Crystal, Case, Functional, Remark, Result
a-Si₃N₄ with 4.3 NH₂/nm² and 4.3 NH/nm², "reaction [C5H7O2]* + Mo(CO)6 → [C5H7O2]Mo(CO)5* + CO at a full inhibitor layer of acetylacetone (enol) (bound by Hacac + NH2* → C5H7O2* + NH3; 3.4 per nm²), lateral cell area 1.16 nm², under 10 Pa of gas", transition-state theory on r²SCAN+rVV10, not checked against measurements; its edge-sharing tetrahedra may be unusually reactive; one patch of a glass that a learned potential made; the slab has a lower form; with estimated vibrations, "Arrhenius activation energy at 250 °C, relative to the adsorbed state 1.14 eV; log10 of the pre-exponential factor for the reaction from the adsorbed state in s⁻¹ at 250 °C 13.2; base-10 logarithm of the unimolecular rate constant from the adsorbed state in s⁻¹ at 250 °C 2.2; log10 of the reverse rate constant in s⁻¹ at 250 °C 9.3; log10 of the reactive sticking coefficient at 250 °C -10.4"
methylated amorphous SiO₂ with 2.8 Si-CH₃/nm² and 1.4 OH/nm² (model of SiOCH), "reaction O-H* + Ru(EtCp)(dmpd) → O-Ru(EtCp)* + Hdmpd (Ru(EtCp)(dmpd) = (2,4-dimethylpentadienyl)(ethylcyclopentadienyl)ruthenium), lateral cell area 1.45 nm², under 10 Pa of gas", transition-state theory on HSE06-D3(BJ)//r²SCAN+rVV10, r2SCAN+rVV10 missed its lab check on sticking probabilities; one patch of a glass that a learned potential made; the saddle may be that of another motion; the slab may have a lower form, "Arrhenius activation energy at 250 °C, relative to the adsorbed state 1.32 eV; base-10 logarithm of the unimolecular rate constant from the adsorbed state in s⁻¹ at 250 °C 0.3; log10 of the reverse rate constant in s⁻¹ at 250 °C 5.6; base-10 logarithm of the per-site forward rate in s⁻¹ at 250 °C, assuming no reverse reaction -5.0"
bare tungsten(110), "reaction Hf(OiPr)4 → C12H27HfO4* + H* (by C-H scission; Hf(OiPr)4 = tetraisopropoxohafnium) at a full inhibitor layer of (dimethylamino)trimethylsilane (bound by SiMe3(NMe2) → SiC5H14N* + ½ H2; 2.0 per nm²), lateral cell area 1.48 nm², under 10 Pa of gas", transition-state theory on optB88-vdW//r²SCAN+rVV10, "not checked against measurements; an unconfirmed saddle; the inhibitors move aside, over an unknown barrier; with estimated vibrations", "Arrhenius activation energy at 250 °C, relative to the adsorbed state 1.20 eV; base-10 logarithm of the unimolecular rate constant from the adsorbed state in s⁻¹ at 250 °C -2.0; log10 of the reverse rate constant in s⁻¹ at 250 °C 6.7; log10 of the reactive sticking coefficient at 250 °C -12.4"
bare copper(111), "reaction HfCp(NMe2)3 → C11H22HfN3* + H* (by C-H scission; HfCp(NMe2)3 = (cyclopentadienyl)tris(dimethylamido)hafnium) at a full inhibitor layer of HCOOH (bound by HCOOH → CHO2* + ½ H2; 6.7 per nm²), lateral cell area 1.48 nm², under 10 Pa of gas", transition-state theory on r²SCAN+rVV10, "not checked against measurements; an unconfirmed saddle; the inhibitors move aside, over an unknown barrier; with estimated vibrations", "Arrhenius activation energy at 250 °C, relative to the adsorbed state 0.51 eV; log10 of the pre-exponential factor for the reaction from the adsorbed state in s⁻¹ at 250 °C 12.7; base-10 logarithm of the unimolecular rate constant from the adsorbed state in s⁻¹ at 250 °C 7.8; log10 of the reverse rate constant in s⁻¹ at 250 °C 6.3; log10 of the reactive sticking coefficient at 250 °C -3.3"
amorphous Al₂O₃ surface with an OH density of 7.2 nm⁻², "reaction [C8H17S]* + MoCl5 → Cl* + [C8H17S]MoCl4 at a full inhibitor layer of 1-octanethiol (bound by OctSH + OH* → C8H17S* + H2O; 4.5 per nm²), lateral cell area 1.11 nm², under 10 Pa of gas", transition-state theory on rev-vdW-DF2//r²SCAN+rVV10, "not checked against measurements; from a constrained structure, not a true saddle; one patch of a glass that a learned potential made; the slab has a lower form; the top may be a constrained point on the way into the layer; with estimated vibrations", "Arrhenius activation energy at 400 °C, relative to the adsorbed state 0.83 eV; base-10 logarithm of the unimolecular rate constant from the adsorbed state in s⁻¹ at 400 °C 5.9; log10 of the reverse rate constant in s⁻¹ at 400 °C 5.2; log10 of the reactive sticking coefficient at 400 °C -8.3"
bare molybdenum(110), "reaction MoOCl4 → MoOCl3* + Cl* at a full inhibitor layer of butylphosphonic acid (bound by BuPO3H2 → PC4H10O3* + ½ H2; 5.9 per nm²), less one molecule per cell,, lateral cell area 1.54 nm², under 10 Pa of gas", transition-state theory on r²SCAN+rVV10, "not checked against measurements; each molecule is taken to wait as the bound ion; from a constrained structure, not a true saddle; the adsorbed precursor is ionized, so this holds only at about one per cell; the inhibitors move aside, over an unknown barrier; the reference layer relaxed to a lower form; the top may be a constrained point on the way into the layer; with estimated vibrations", "Arrhenius activation energy at 400 °C, relative to the adsorbed state 1.67 eV; log10 of the pre-exponential factor for the reaction from the adsorbed state in s⁻¹ at 400 °C 12.2; base-10 logarithm of the unimolecular rate constant from the adsorbed state in s⁻¹ at 400 °C -0.3; base-10 logarithm of the per-site forward rate in s⁻¹ at 400 °C, assuming no reverse reaction -0.3"
amorphous HfO₂ surface with an OH density of 6.7 nm⁻², "reaction [C4H10O3P]H* + Hf(MeCp)2Me(OMe) → [C4H10O3P]Hf(MeCp)2(OMe)* + CH4 (Hf(MeCp)2Me(OMe) = methoxo(methyl)bis(methylcyclopentadienyl)hafnium) at a full inhibitor layer of butylphosphonic acid (bound by BuPO3H2 + OH* → PC4H10O3* + H2O; 3.3 per nm²), lateral cell area 1.19 nm², under 10 Pa of gas", transition-state theory on HSE06-D3(BJ)//r²SCAN+rVV10, not checked against measurements; one patch of a glass that a learned potential made; with estimated vibrations, "Arrhenius activation energy at 250 °C, relative to the adsorbed state 0.96 eV; base-10 logarithm of the unimolecular rate constant from the adsorbed state in s⁻¹ at 250 °C 3.1; log10 of the reactive sticking coefficient at 250 °C -7.9"
"Si(100)-(2×1), with one H on each dimer atom", "reaction Si-H* + Ru(dmpd)2 → Si-Ru(dmpd)* + Hdmpd (with further changes of bonds; Ru(dmpd)2 = bis(2,4-dimethylpentadienyl)ruthenium), 1.18 nm² cell, gas at 10 Pa", transition-state theory on rev-vdW-DF2//r²SCAN+rVV10, this method missed its lab check on sticking probabilities; a lower path may exist; crowded by its periodic images; the saddle may be that of another motion; with estimated vibrations, "Arrhenius activation energy at 250 °C, relative to the adsorbed state 1.30 eV; base-10 logarithm of the unimolecular rate constant from the adsorbed state in s⁻¹ at 250 °C -2.6; log10 of the reverse rate constant in s⁻¹ at 250 °C 1.4; log10 of the reactive sticking coefficient at 250 °C -15.5"
bare TiN(100), "reaction MoCp2H2 → MoH2(C5H5)* + C5H5* (MoCp2H2 = bis(cyclopentadienyl)dihydridomolybdenum) at a full inhibitor layer of acetylacetone (enol) (bound by Hacac → C5H7O2* + ½ H2; 3.4 per nm²), less one molecule per cell,, 1.78 nm² cell, gas at 10 Pa", transition-state theory on optB88-vdW//r²SCAN+rVV10, "not checked against measurements; a structure isn't fully relaxed; from a constrained structure, not a true saddle; its electronic state is in doubt; with estimated vibrations", "Arrhenius activation energy at 250 °C, relative to the adsorbed state 3.70 eV; base-10 logarithm of the unimolecular rate constant from the adsorbed state in s⁻¹ at 250 °C -23.3; log10 of the reactive sticking coefficient at 250 °C -35.2"
bare ruthenium(0001), "reaction Hf(MeCp)2Me(OMe) → C14H19HfO* + H* (by C-H scission; Hf(MeCp)2Me(OMe) = methoxo(methyl)bis(methylcyclopentadienyl)hafnium) at a full inhibitor layer of ethanol (bound by EtOH → C2H5O* + ½ H2; 5.7 per nm²), lateral cell area 1.57 nm², under 10 Pa of gas", transition-state theory on rev-vdW-DF2//r²SCAN+rVV10, not checked against measurements; an unconfirmed saddle; with estimated vibrations, "Arrhenius activation energy at 250 °C, relative to the adsorbed state 1.57 eV; base-10 logarithm of the unimolecular rate constant from the adsorbed state in s⁻¹ at 250 °C -4.6; log10 of the reverse rate constant in s⁻¹ at 250 °C 9.4; log10 of the reactive sticking coefficient at 250 °C -19.4"